Computed values

(2×1) Si(001) with H termination everywhere else, band of the symmetric B-H stretch of BH2 bonded to Ge and Si (one mode per cell) at the reacting site after the step B2H6(g) → BH3* + BH3(g) (at the two atoms of one dimer (bare Si and bare Ge)), computational cell 2.4 nm² in area by r2SCAN+rVV10 (remark: not checked against measurements; this method's intensities are noisy on Si and Ge, and weak ones by twofold or more; the product may have lower forms) → surface-normal component of the infrared intensity per cell 23 km/mol
amorphous SiO2 surface carrying 4.1 × 10¹⁴ OH/cm², band of the bend of SiH bonded to two Cl and O (mixed with the skeletal bend at SiH bonded to two Cl and O; the higher in wavenumber of 2 such; one mode per cell) at the reacting site before the step O-SiHCl2* + H2O → O-SiHCl(OH)* + HCl (earlier: SiHCl3 binds at O-H and loses Cl as HCl), computational cell 1.5 nm² in area by r2SCAN+rVV10 (remark: not checked against measurements; one small patch, and a learned potential made the glass) → surface-normal component of the infrared intensity per cell 6.3 km/mol
clean β-Si3N4(0001) surface, band of the antisymmetric deformation of CH3 bonded to C (mixed with the antisymmetric deformation of CH3 bonded to N; scissor of CH2 bonded to C and N; 10 modes per cell) at the reacting site after the step Hf(NEtMe)4 → Hf(NEtMe)3* + NEtMe*, computational cell 1.5 nm² in area by rev-vdW-DF2 (remark: not checked against measurements; the product may have lower forms) → surface-normal component of the infrared intensity per cell 24 km/mol
H-terminated Ge(001)-(2×1), band of the antisymmetric stretch of H bonded to two Ge (one mode per cell) at the reacting site after the step H* + H* → H2(g) (with both atoms from the first of two neighbouring top atoms that aren't dimerised (GeH-H and GeH-H); each site atom also has an outer H), computational cell 2.6 nm² in area by r2SCAN+rVV10 (remark: not checked against measurements; this method's intensities are noisy on Si and Ge, and weak ones by twofold or more; the product may have lower forms) → surface-normal component of the infrared intensity per cell 0.0 km/mol